Computed values

We ran DFT (PBEsol) on cubic perovskite O3SrZr and found that its unit-cell parameter a is 4.130 Å, its mass density is 5.346 g/cm³ and its nearest-neighbor distance averaged over all atoms is 2.236 Å. Experiment gives O3SrZr (Pm-3m) a = 4.154 Å (cubic perovskite) and a density of 5.48 g/cm³ (cubic, theoretical density).